Computed values

rhombohedral NiGeO3 (R-3, rhombohedral) by r²SCAN+U -> lowest optical vibration at Γ 180 cm⁻¹